Simulation summary

PBEsol predicts that In$_4$Cl$_3$Br (P4/mmm) (at 1.5 GPa) (remark: doubtful) has an electron effective mass of 0.11 m_e. rigid-ion Morse (force field) gives GeSnO4 (F-43m) a longitudinal speed of sound in a polycrystal of 6.479 km/s, a transverse speed of sound in a polycrystal of 2.670 km/s and an elastic Debye temperature of 309.0 K.